{"formula": "clean Si(001)-2×1, strained by +1.5% in its plane", "case": "neutral As atom on Si's site, 2.44 nm² cell", "xc": "r2SCAN+rVV10", "remark": "a carrier lies partly on the slab's underside; the reference's carrier lies at the surface, so it depends on that one's depth", "Hirshfeld charge of the As atom (in the top atomic layer) [e]": -0.05, "Hirshfeld charge of the As atom (in the second atomic layer) [e]": 0.01, "Hirshfeld charge of the As atom (in the third atomic layer (between the dimer rows)) [e]": 0.03, "Hirshfeld charge of the As atom (in the third atomic layer (under a dimer row)) [e]": 0.03, "Hirshfeld charge of the As atom (in the fourth atomic layer (between the dimer rows)) [e]": 0.03, "Hirshfeld charge of the As atom (in the fourth atomic layer (under a dimer row)) [e]": 0.00}